When Al3Ir3ZrHf2Mg3 [No. 44] is calculated with r2SCAN+D3(BJ)-ATM (remark: doubtful), the electron band mass is 1.27 mₑ.
We ran HISS on Pb2GeSSe2 [No. 44] and found that its electron band mass is 0.17 mₑ.
When LiLuSTe [No. 166] is calculated with PBEsol, the electron band mass is 0.72 mₑ.
We ran PBEsol on Ga5N3O3 [No. 25] and found that its electron band mass is 0.22 mₑ.
We ran rVV10 on YBr2Cl [No. 1] (remark: doubtful) and found that its electron band mass is 1.67 mₑ.
We ran r2SCAN on Ga4BAs5 [No. 82] (remark: doubtful) and found that its electron band mass is 0.17 mₑ.
When Cd2Mg3S2Te3 [R3m] is calculated with r2SCAN+rVV10, the electron band mass is 0.24 mₑ.
We ran r2SCAN+D3(BJ) on Sb4Se4Br3Cl [Cm] and found that its electron band mass is 0.35 mₑ.
We ran r2SCAN on SnCdMg2S4 [No. 160] and found that its electron band mass is 0.33 mₑ.
When InCuSe2 [No. 121] is calculated with MGGAC, the electron band mass is 0.31 mₑ. Experiment gives InCuSe2 (I-42d) an electron mass of 0.09 m_e (approximate).
We ran PBEsol on ordered Si0.1Ge0.9 [No. 119] (remark: doubtful: the gap is so narrow that the bands may be inverted) and found that its electron band mass is 0.12 mₑ.
When In4CsBr5 [No. 87] is calculated with r2SCAN, the electron band mass is 0.60 mₑ.
When Cu4Cs4Te3Se [No. 8] is calculated with PBEsol, the electron band mass is 0.32 mₑ.
When BiSr2SbO6 [No. 148] is calculated with vdW-DF, the electron band mass is 0.49 mₑ.
When Au2K2RbCsSb2 [No. 6] is calculated with r2SCAN, the electron band mass is 0.44 mₑ.
We ran LDA on Cu2C4N2H4IBr [No. 1] (remark: doubtful) and found that its electron band mass is 2.54 mₑ.
When AlCd2LiSe4 [No. 82] is calculated with HLE16, the electron band mass is 0.28 mₑ.
When Sr2TeI2 [No. 164] is calculated with r2SCAN+rVV10, the electron band mass is 0.49 mₑ.
We ran TM on Mg3BeSe2Te2 [No. 25] and found that its electron band mass is 0.31 mₑ.
When Zn2Si2P2SbAs [No. 1] is calculated with MVS, the electron band mass is 0.31 mₑ.
We ran GLLB-SC on cassiterite (SnO2) (at 15 GPa) and found that its electron band mass is 0.27 mₑ. Experiment gives SnO2 (P42/mnm) at ambient pressure an electron mass of 0.3 m_e (density-of-states).
We ran HSE06 on TiRb2Cl2I4 [No. 12] (remark: doubtful) and found that its electron band mass is 2.02 mₑ.
When ThCa2TeS3 [No. 38] is calculated with HLE17, the electron band mass is 2.95 mₑ.
We ran WC on RbMgSb [P4/nmm] and found that its electron band mass is 0.18 mₑ.